Relaxed structures from a DFT study of interstitial O near the interface of amorphous HfO2 on amorphous In3GaZn2O8

They can include metastable forms and reference structures, such as a clean host or a free molecule. Learned potentials proposed many of the starting structures, and made any amorphous part.

A periodic cell (Ga20Hf80In60O321Zn40, charge -1, net moment 1 μB), relaxed in HSE06:
521
Lattice="11 11 0 -11 11 0 0 0 26.6804" pbc="T T T"
O -5.779 14.405 0.07
In 1.678 9.302 0.199
O 4.322 5.913 0.331
O 4.35 16.721 0.305
In 1.733 20.217 0.3
O -5.972 11.001 0.548
O 5.006 11.101 0.566
O -7.502 8.257 0.704
O 3.447 8.369 0.717
Ga 0.805 15.077 0.741
Ga 0.817 4.11 0.774
O -0.489 5.432 0.925
In -1.386 12.825 0.926
O -0.513 16.388 0.943
In -1.368 1.857 0.955
O 0.408 7.821 1.089
Zn -6.002 12.818 1.141
Zn 5.052 12.959 1.135
O 0.459 18.739 1.121
O -3.969 5.315 1.426
Zn -4.085 7.404 1.432
Zn 6.914 7.477 1.436
O -3.963 16.409 1.423
O -2.138 7.378 1.549
O -3.583 9.684 1.456
O 7.428 9.689 1.464
O -2.116 18.395 1.603
In -1.407 9.427 1.755
In -1.399 20.422 1.807
O 0.594 2.606 1.917
O 0.68 10.249 1.867
In 1.887 11.976 1.936
O 0.569 13.6 1.909
O 0.677 21.186 1.91
O 1.931 5.098 1.981
In -6.15 9.493 1.972
In 4.804 9.576 1.967
In -9.148 11.925 1.977
O 1.941 16.052 1.958
In 3.636 6.593 2.129
Zn -5.214 15.119 2.078
In 3.664 17.503 2.074
In -2.101 5.293 2.342
Zn -3.807 11.428 2.281
Zn 7.201 11.441 2.269
Ga 0.71 6.497 2.383
In -2.13 16.283 2.369
Ga 0.74 17.433 2.424
O -1.784 11.432 2.462
O 9.229 11.436 2.491
O -7.491 13.128 2.468
O 3.548 13.185 2.45
O -4.583 13.277 2.482
O 6.453 13.32 2.518
Zn 5.97 15.171 2.508
O -1.824 3.231 2.768
O -5.625 7.606 2.76
O 5.36 7.689 2.757
O -1.858 14.225 2.785
O -7.91 10.377 2.927
O 3.078 10.458 2.946
Zn 3.04 3.844 3.263
O 4.626 5.047 3.344
O 2.081 7.402 3.266
Zn 3.003 14.84 3.288
O 2.134 18.337 3.274
O 5.753 10.749 3.543
O 4.594 16.045 3.463
O -5.256 10.693 3.551
O -0.522 6.013 3.651
In 1.481 9.294 3.671
O -0.506 16.965 3.674
In 1.517 20.218 3.711
O -0.78 9.133 3.864
Zn -6.819 11.819 3.859
Zn 4.191 11.879 3.862
Zn -3.327 13.487 3.943
O -0.747 20.104 3.904
In 0.012 3.352 3.997
Zn 7.785 13.439 3.974
In -0.031 14.371 4.003
O -3.125 5.628 4.229
O 0.658 1.271 4.302
O 0.633 12.299 4.308
O -3.091 16.649 4.27
In 9.927 11.121 4.53
In -1.102 11.155 4.503
In 5.773 6.547 4.613
In -1.793 7.415 4.649
In -5.264 6.59 4.674
In -1.782 18.398 4.671
O 1.856 3.99 4.751
O 7.256 8.107 4.839
O 1.821 15.005 4.766
O -3.751 8.103 4.874
O -3.037 11.698 4.93
O 7.996 11.679 4.946
In -4.39 9.948 5.323
In 6.597 9.937 5.303
O -7.549 12.292 5.523
O 3.438 12.335 5.522
O -1.203 3.669 5.626
O 3.809 6.897 5.633
O 1.81 9.313 5.722
O -3.947 14.107 5.694
O 7.06 14.094 5.683
O -1.205 14.687 5.662
O 3.809 17.901 5.696
Ga -2.92 4.657 5.841
O -9.176 9.28 5.759
Ga -2.914 15.658 5.868
In 2.592 5.261 6.215
In 2.581 16.255 6.232
O -6.278 9.697 6.34
O 4.701 9.712 6.294
In -9.487 12.091 6.26
In 1.493 12.106 6.252
O -4.701 16.526 6.345
O -4.694 5.512 6.351
O -1.124 7.912 6.535
Ga -7.669 8.461 6.535
Ga 3.317 8.462 6.471
O -0.394 11.027 6.516
O 10.635 11.006 6.532
O -1.121 18.899 6.561
Ga -6.757 11.392 6.936
Ga 4.226 11.399 6.914
In -3.392 12.431 6.942
Zn -5.503 14.597 6.874
Zn 5.497 14.589 6.873
Zn 0.284 9.167 6.956
In 7.601 12.412 6.95
Zn 0.293 20.143 6.988
O 7.405 10.347 7.19
O -3.581 10.366 7.204
O -2.195 5.289 7.441
O -5.449 12.568 7.406
O 5.544 12.564 7.393
O 3.823 4.255 7.489
O 1.005 5.488 7.471
O 3.826 15.256 7.499
O -2.209 16.289 7.48
O 1.006 16.494 7.504
In -0.436 3.947 7.652
In -0.44 14.954 7.679
O 0.836 2.223 7.917
Ga -1.868 7.025 7.921
O -8.283 11.262 7.926
O 2.708 11.269 7.915
O 0.829 13.228 7.926
Ga -1.866 18.021 7.952
O -1.932 2.284 8.056
O -1.942 13.3 8.074
Zn -4.646 6.035 8.173
O 2.789 8.097 8.203
Zn -4.654 17.05 8.166
O 2.806 19.088 8.265
In -0.724 11.566 8.565
In 10.291 11.554 8.57
O -3.477 7.537 8.724
O 7.523 7.54 8.742
O 0.449 9.756 8.844
O -4.677 15.076 8.808
O 6.325 15.063 8.805
O 0.466 20.738 8.874
Zn 1.468 6.705 8.957
Zn 1.461 17.699 8.998
In -3.986 9.638 9.079
In 7.018 9.643 9.078
O -0.606 7 9.267
O -0.608 17.998 9.301
Zn -5.583 12.311 9.424
Zn 5.413 12.304 9.41
Zn -8.879 12.905 9.362
Zn 2.117 12.9 9.361
In 4.298 4.446 9.537
In -8.395 9.762 9.539
In 2.596 9.754 9.515
In 4.295 15.445 9.546
O -5.99 10.378 9.575
O 5.012 10.374 9.56
In -2.985 3.331 9.732
O -1.988 10.031 9.725
O 9.025 10.016 9.73
O 7.284 12.229 9.711
O -3.72 12.261 9.74
O -0.978 4.203 9.771
O -5.739 6.394 9.835
O 5.26 6.403 9.833
In -2.993 14.35 9.758
O -0.977 15.215 9.804
O -7.026 13.438 9.892
O 3.974 13.434 9.885
O 2.652 5.631 10.224
Ga -0.521 8.786 10.232
O 2.652 16.631 10.261
Ga -0.512 19.776 10.268
O -0.587 1.165 10.522
O -0.596 12.185 10.519
Ga -1.217 5.877 10.744
O 1.313 8.03 10.666
O 2.303 11.417 10.744
O 1.303 19.001 10.726
O -8.693 11.42 10.754
Ga -1.215 16.882 10.791
In -4.007 7.029 10.991
In 6.99 7.036 10.989
O -3.003 5.24 11.148
In 3.767 7.147 11.145
O -4.367 9.045 11.147
In 3.772 18.151 11.145
O 1.638 2.931 11.17
O 6.645 9.059 11.155
In 8.504 11.552 11.245
O 1.638 13.939 11.187
O -3.006 16.247 11.176
O -1.857 7.635 11.3
In -2.495 11.567 11.252
O -1.854 18.639 11.337
O -7.439 9.118 11.525
O 3.571 9.122 11.502
Ga -5.846 10.101 11.545
Ga 5.156 10.106 11.53
In -0.398 2.996 11.582
In -0.401 14.009 11.592
O -2.493 2.674 11.747
Zn 0.737 11.369 11.838
O -2.497 13.691 11.785
Zn -10.254 11.352 11.854
In -7.448 12.89 11.931
In 3.561 12.894 11.92
O -0.224 9.672 12.047
In 2.03 4.75 12.078
O -0.134 5.207 12.122
O -6.955 15.04 12.112
O 4.041 15.045 12.107
In 2.026 15.751 12.117
O -0.213 20.657 12.095
O -5.582 11.862 12.219
O 5.421 11.855 12.218
O -0.131 16.213 12.176
O -5.596 6.729 12.557
O 5.406 6.735 12.554
In 1.308 8.311 12.737
In 1.303 19.286 12.796
Zn -2.966 4.177 12.881
Zn -2.971 15.189 12.925
O -2.951 10.674 13.023
O 8.066 10.688 13.035
O 2.598 6.572 13.091
In -1.895 8.775 13.057
In -1.895 19.772 13.095
O -0.173 1.485 13.16
O -0.165 12.505 13.164
O 2.606 17.57 13.177
Ga 4.954 5.085 13.283
Ga 4.977 16.069 13.27
O -5.81 9.83 13.647
O -8.373 11.977 13.585
O 2.642 12.025 13.581
O 5.21 9.834 13.672
O -0.318 7.473 13.802
O -4.613 15.126 13.845
O 6.391 15.062 13.788
O 1.214 3.895 13.908
O -0.317 18.463 13.868
Zn -5.142 8.034 14.018
Zn 5.857 8.024 14.006
O 1.232 14.921 13.965
O -3.28 7.729 14.088
O 7.721 7.737 14.131
Hf -4.647 11.397 14.207
Hf 6.373 11.377 14.231
Hf -0.055 5.553 14.298
Zn -7.629 10.322 14.348
Zn 3.38 10.376 14.337
O -1.797 4.523 14.378
O -1.808 15.577 14.43
Hf -0.036 16.554 14.38
O 2.265 8.78 14.537
Hf 1.198 2.022 14.699
Zn -1.201 11.726 14.708
Zn 9.789 11.718 14.694
Hf 1.202 13.008 14.706
O 2.216 19.731 14.666
O 4.296 5.305 15.01
O 4.335 16.279 15.009
O -5.763 12.937 15.079
O 5.233 12.901 15.101
Hf 3.093 7.025 15.305
Hf 3.153 17.963 15.335
O -10.495 10.942 15.405
O 0.51 10.963 15.383
O 8.095 11.393 15.42
O -2.927 11.472 15.382
Zn -2.72 6.739 15.577
Zn -2.727 17.717 15.611
O -0.554 2.408 15.671
O 1.446 5.909 15.687
O -6.124 7.979 15.706
O 4.882 7.964 15.705
O -0.55 13.441 15.683
Hf -5.211 14.915 15.804
Hf 5.863 14.868 15.77
O 1.479 16.924 15.834
O -5.166 10.726 16.148
O -1.013 5.93 16.189
O 5.86 10.733 16.194
O -8.528 13.325 16.235
O -7.859 10.628 16.323
O 3.123 10.719 16.303
O 2.465 13.394 16.257
O -1.003 16.93 16.264
Hf -1.72 3.854 16.419
O -4.004 5.418 16.375
O -3.521 13.838 16.392
O 7.519 13.777 16.386
O -4.078 16.463 16.431
Hf -1.742 14.855 16.459
Hf -9.653 9.72 16.681
Hf 1.362 9.748 16.721
Hf -6.678 12.186 16.792
Hf 4.361 12.203 16.852
O -3.368 7.929 17.082
O 2.346 7.864 17.091
O 7.668 7.944 17.097
Hf 5.83 8.911 17.218
O -0.247 8.294 17.32
Hf -5.177 8.958 17.275
Hf 7.839 11.896 17.347
Hf -3.195 11.952 17.305
O 4.723 14.372 17.344
O 2.51 18.803 17.298
O -6.44 14.411 17.351
O -0.2 19.257 17.402
Hf 0.626 6.412 17.524
O 0.196 4.114 17.584
O 0.133 15.117 17.633
O -1.508 10.71 17.691
O 9.543 10.669 17.701
Hf 0.598 17.365 17.658
Hf 1.997 14.296 17.948
Hf 2.115 3.332 17.951
O -2.309 4.652 18.203
O -5.065 12.321 18.247
O -2.342 15.674 18.242
O -1.735 2.055 18.289
Hf -3.882 6.009 18.343
Hf -1.94 8.821 18.334
O 5.971 12.253 18.33
O -1.765 13.099 18.27
O 2.256 5.4 18.415
O -5.7 7.314 18.392
Hf -3.915 16.995 18.399
Hf -1.937 19.808 18.404
O 5.36 7.364 18.477
O 7.265 10.036 18.54
O -3.768 10.077 18.476
O -9.636 10.577 18.519
O 1.3 10.674 18.505
O 4.547 9.865 18.574
O -7.621 12.677 18.589
O -6.409 9.777 18.729
O 3.379 12.887 18.682
O 2.182 16.193 18.716
O 0.915 2.117 19.083
O 0.892 13.108 19.148
Hf -7.488 8.052 19.18
Hf -0.427 0.551 19.258
Hf -0.559 11.542 19.319
O -4.9 15.638 19.34
O 6.037 15.794 19.346
Hf -0.888 3.662 19.416
Hf -5.908 13.955 19.44
Hf 5.269 13.992 19.442
O -0.195 5.895 19.481
O -2.606 7.173 19.475
Hf -0.977 14.689 19.488
O -0.331 16.869 19.549
O -2.654 18.181 19.53
Hf 3.786 8.151 19.591
O 3.026 3.968 19.789
O 1.469 18.721 19.752
O 1.727 7.707 19.873
O -0.803 9.357 19.906
Hf 5.936 10.746 20.044
Hf -4.724 11.029 20.14
Hf -8.352 11.571 20.101
Hf 2.495 11.675 20.089
O -0.941 20.498 20.056
O -4.185 13.127 20.43
Hf 1.705 5.671 20.519
O 6.845 13.424 20.517
O 3.671 17.636 20.621
O -1.076 1.894 20.74
O -2.225 4.496 20.711
O 3.857 6.477 20.703
O 4.533 12.052 20.727
O -1.136 12.989 20.729
Hf 1.53 16.788 20.652
O -8.012 9.588 20.764
O 2.763 9.768 20.837
O -6.447 12.078 20.762
O -2.333 15.477 20.826
O -2.926 10.794 20.941
O 0.491 4.003 21.032
O 5.112 9.061 20.988
O -10.188 11.146 21.025
O 0.636 11.178 21.026
O 0.516 15.011 21.036
Hf -1.615 6.347 21.118
O 4.299 14.709 21.115
Hf 0.743 9.039 21.217
Hf -1.696 17.342 21.194
Hf 0.801 20.056 21.24
O 7.361 10.684 21.388
O -6.059 14.643 21.454
O -5.117 9.661 21.679
O 2.321 12.938 21.707
O -8.602 13.019 21.654
O 0.166 6.98 21.891
Hf -3.804 14.451 21.862
O 0.145 18.002 21.899
Hf -3.479 3.513 21.978
Hf 0.428 2.175 22.063
O -2.918 7.611 22.054
Hf 0.352 13.151 22.069
O -2.92 18.692 22.087
Hf 4.423 16.524 22.178
O -4.564 5.215 22.365
Hf 4.492 5.565 22.393
O -4.472 16.357 22.442
O 2.329 5.63 22.477
Hf -2.984 9.57 22.491
O 2.296 16.659 22.52
Hf -6.924 9.198 22.637
Hf 8.301 9.587 22.647
Hf 4.173 13.194 22.643
Hf 3.898 9.236 22.677
O -0.875 9.382 22.732
Hf -6.851 13.167 22.754
O 2.051 19.564 22.84
O -0.688 20.443 22.82
O 1.989 8.581 22.89
O -2.101 5.377 23.042
O -1.995 16.581 23.149
O -6.136 7.351 23.221
O -6.97 11.112 23.196
O 4.238 11.121 23.162
O -2.276 13.791 23.219
O -2.123 2.661 23.3
O 4.813 7.477 23.331
O -4.829 13.273 23.299
O 6.207 13.385 23.253
O 4.069 15.089 23.601
O 0.686 0.71 23.746
O 4.037 4.073 23.725
O 0.589 11.672 23.694
O 0.436 3.266 23.814
Hf -3.698 6.612 23.763
Hf 1.361 6.832 23.755
O 0.358 14.235 23.803
Hf -3.649 17.679 23.828
Hf 1.381 17.891 23.825
O -2.451 10.941 24.113
O -3.743 8.638 24.257
O 7.389 8.716 24.265
O 8.677 10.967 24.259
Hf -1.319 15.238 24.518
Hf -1.294 4.255 24.557
Hf -0.565 10.225 24.57
O 3.204 12.906 24.563
Hf -3.436 12.712 24.654
Hf 7.542 12.742 24.677
O -7.735 12.905 24.715
Hf -0.426 21.291 24.709
O -7.134 9.181 24.81
O -0.017 5.909 24.913
O 3.736 9.307 24.89
O -5.183 5.822 24.996
O 5.77 5.868 24.987
O 2.852 6.322 24.998
O -4.896 11.224 24.96
O 6.163 11.213 24.965
O -0.021 16.923 24.953
O 2.85 17.302 25.024
O 0.549 8.513 25.203
Hf 1.177 1.967 25.28
Hf -6.899 11.115 25.307
Hf 4.149 11.221 25.304
Hf 1.125 12.885 25.259
O 0.635 19.531 25.251
O -2.526 6.23 25.436
O -2.952 3.524 25.521
O -2.96 14.506 25.533
O -2.574 17.252 25.549
Hf -6.458 7.359 25.574
Hf 4.49 7.475 25.602
Hf 3.817 15.302 25.566
Hf 3.84 4.421 25.681
Hf -3.728 9.883 26.041
Hf 7.357 9.928 26.063
O -0.201 11.551 26.128
O -0.137 0.634 26.206
O -0.404 3.169 26.215
O -1.73 9.164 26.166
O -0.421 14.124 26.196
O -1.643 20.18 26.237
O 2.147 3.589 26.3
Zn -4.271 4.679 26.312
Hf -0.95 7.144 26.323
O 5.263 14.153 26.336
O 2.127 14.518 26.265
Zn -4.126 15.843 26.268
Hf -0.926 18.117 26.387
O 6.076 8.355 26.515
O -8.628 11.254 26.54
O 2.351 11.37 26.5
O -4.953 8.296 26.583
O -3.038 11.94 26.587
O 7.964 11.983 26.645
